DFT results

LDA gives Tl substituting for Hg (site 1 of 3) in Cd2Hg5Te7 (I-4m2) (1 in 10) (remark: doubtful: it includes the strain energy of another functional's geometry) a ΔE_sub of 0.50 eV.

HSE06 predicts that As substituting for Te in Cu2Se3SnTeZn (Cm) (1 in every 4 substituted) has a ΔE_sub of 1.11 eV.